Compound	Symmetry	System	Theory	Remark	Result
CsHg2GaSe4	I222	(100) surface, 13.3 Å film	r2SCAN+SOC	doubtful: it includes the strain energy of another functional's geometry	surface formation energy 0.31 J/m^2
Nb2MoAlC2	P3m1	-	GGA-PBEsol	-	N(E) within ~0.4 eV of E_F 0.472 states/eV per atom
KTlInTiCl6	R3	-	HISS	doubtful	computed band gap 3.64 eV
Zr2CSi	Pmn21	(100) surface, 9.6 Å film	r²SCAN	-	N(E) within ~0.2 eV of E_F 0.328 states/eV per atom
CoNi8	I4/mmm	Li substituting for Ni (next to 1 Co and 11 Ni), 1 in 24	GGA-PBEsol	-	N(E) within ~0.4 eV of E_F 1.347 states/eV per atom; spin polarization near the Fermi level -64.52 %; total spin magnetic moment of the cell 18.71 μ_B; largest local magnetic moment (spin contribution) 1.805 μ_B
HfTiN2	R-3m	selenium incorporated on the nitrogen sublattice, substitution level 1/14	GGA-PBEsol	-	ΔE_sub 4.50 eV
VCo6Ge	P4/mmm	indium incorporated on the germanium sublattice, substitution level 1/4	r2SCAN+rVV10	doubtful	ΔE_sub 0.90 eV
Y2Sn3Sb	I4_1/amd	-	r²SCAN	-	lattice parameter a 4.352 Å; c-axis length 33.80 Å
Sr2InSn	P21/m	Hf substituting for Sr (next to 4 In and 3 Sn), 1 in 16	GGA-PBEsol	-	N(E) within ~0.4 eV of E_F 0.555 states/eV per atom
Ca3Co4Ga2	C2/m	(0 1 0) slab, 8.2 Å thin film	HSE	doubtful: it includes the strain energy of another functional's geometry	surface formation energy 1.09 J/m^2
Ti3Pd2	P4/mmm	(1 0 1) slab, 11.2 Å thin film	N12	-	magnetic moment per atom 0.06 Bohr magnetons per atom
MnPd6Bi	P4/mmm	-	PET-OMat-S (machine-learned potential)	-	volume per atom 16.4 Å³ per atom
Sc2Te3	Fddd	(001) surface, 12.2 Å film	DFT-LDA	-	ionization potential (IP) 5.20 eV
ScZr2P	Cmcm	(0 0 1) slab, 12.5 Å thin film	GGA-PBEsol	-	N(E) within ~0.2 eV of E_F 1.026 states/eV per atom
Pt6Cu2Zn	Fmmm	-	DFT-LDA	doubtful: it includes the strain energy of another functional's geometry	E_f -0.17 eV atom⁻¹
SrFeB	P4/nmm	(100) surface, 3.7 Å film	HSE	doubtful	work function 3.34 eV